Computed values

At the r2SCAN+rVV10 level, dicobalt hexacarbonyl tert-butylacetylene adsorbed on fluorinated rutile TiO2(110), with 5.2 terminal F and 5.2 bridging F per nm² (coverage 0.65 per nm², intact) (remark: the gap nearly closes, so it's sensitive to the cell and method; the surface is metastable, as it has a lower form) shows a Bader charge on the adsorbate (net, positive for electron loss) of 0.54 e, a vacuum energy level shift on adsorption of -1.23 eV and an adsorbate magnetic moment, Hirshfeld spin analysis, magnitude of 0.51 μB. According to rev-vdW-DF2, SiH<sub>2</sub>Cl<sub>2</sub> on Co/Si-terminated CoSi(100) with 3.4 preadsorbed CO per nm² (1.17 nm² cell) has a Bader charge on the adsorbate (net) of -0.18 e, an adsorption-induced work function shift Δφ of 0.10 eV and a harmonic ν<sub>max</sub> of the adsorbate of 2143 cm-1. According to r2SCAN+rVV10, C5H5N on a pristine GaP(110) surface (coverage 0.80 per nm², intact) has a Bader charge on the adsorbate (net, positive for electron loss) of 0.08 e and a vacuum energy level shift on adsorption of -1.18 eV. At the r2SCAN+rVV10 level, TaCl<sub>5</sub> on clean Pt(111) (coverage 0.94 per nm², intact) shows a Bader charge on the adsorbate (net, positive for electron loss) of 0.01 e and a ΔWF on adsorption of -0.01 eV. At the rev-vdW-DF2 level, the oxygen adatom on the (321) face of molybdenum with a pre-existing adlayer of 1.8 2,4-pentanedionate ligands per nm² (1.67 nm² cell, acac: acetylacetonate) (remark: the layer has a lower arrangement that the search missed) shows a Bader charge on the adsorbate (net) of -1.02 e, an adsorption-induced work function shift Δφ of 0.11 eV and a harmonic ν<sub>max</sub> of the adsorbate of 611 cm-1. According to r2SCAN+rVV10, CO adsorbed on fluorinated rutile GeO2(110), with 5.6 terminal F and 5.6 bridging F per nm² (coverage 0.93 per nm², intact) has a Bader charge on the adsorbate (net, positive for electron loss) of 0.02 e and a vacuum energy level shift on adsorption of -0.05 eV. At the rev-vdW-DF2 level, Ni(iPr-amd)2 adsorbed on Al/Ni-terminated NiAl(110) precovered with 12.2 Al per nm² (1.64 nm² cell, iPr-amd: N,N'-diisopropylacetamidinate) (remark: the surface itself rearranges) shows a Bader charge on the adsorbate (net) of -2.69 e. At the rev-vdW-DF2 level, Al(CH3)2 adsorbed on Al-terminated RuAl(100) precovered with 1.9 chd per nm² (1.61 nm² cell, chd: 1,3-cyclohexadiene) (remark: the program warned about an electronic state) shows a Bader charge on the adsorbate (net) of 0.46 e, an adsorption-induced work function shift Δφ of -0.07 eV and a harmonic ν<sub>max</sub> of the adsorbate of 2989 cm-1. At the rev-vdW-DF2 level, the HCO adsorbate on the Ir(111) slab with a pre-existing adlayer of 1.9 Cp rings/nm² (1.61 nm² cell) (remark: the layer has a lower arrangement that the search missed) shows a Bader charge on the adsorbate (net) of -0.36 e, an adsorption-induced work function shift Δφ of -0.04 eV and a harmonic ν<sub>max</sub> of the adsorbate of 2836 cm-1. At the rev-vdW-DF2 level, Si<sub>2</sub>H<sub>6</sub> adsorbed on the Si-terminated (112) surface of tetragonal WSi<sub>2</sub> precovered with Si at 14.5 nm⁻² (1.24 nm² cell) (remark: the surface itself rearranges; the layer rearranges into a lower form than its reference; an adsorbed state may be short-lived; the search may have missed a lower arrangement of the layer) shows a Bader charge on the adsorbate (net) of -0.04 e, an adsorption-induced work function shift Δφ of -0.02 eV and a harmonic ν<sub>max</sub> of the adsorbate of 2154 cm-1. According to rev-vdW-DF2, HCO on (0001)-oriented ruthenium with a preadsorbed MeCp density of 1.9 × 10¹⁴ cm⁻² (1.59 nm² cell) (remark: an adsorbed state may be short-lived) has a Bader charge on the adsorbate (net) of -0.51 e, an adsorption-induced work function shift Δφ of 0.01 eV and a harmonic ν<sub>max</sub> of the adsorbate of 2784 cm-1. According to rev-vdW-DF2, SiHI2 adsorbed on Si-terminated TaSi2(10-12) precovered with 7.9 CH3 per nm² (1.53 nm² cell) (remark: the surface itself rearranges; the layer has a lower arrangement that the search missed) has a Bader charge on the adsorbate (net) of -0.56 e, an adsorption-induced work function shift Δφ of 0.71 eV and a harmonic ν<sub>max</sub> of the adsorbate of 2107 cm-1.